La3Te4 (I-43d) | r2SCAN+rVV10 | ΔHf: -1.87 eV per atom
NaPd3SnSi (Imm2) | DFT-r2SCAN | ΔHf: -0.57 eV per atom
Na5LiB2P4 (P21) | r2SCAN+rVV10 | ΔHf: -0.47 eV per atom
ThRu2Sn2 (I4/mmm) | DFT-r2SCAN | ΔHf: -0.35 eV per atom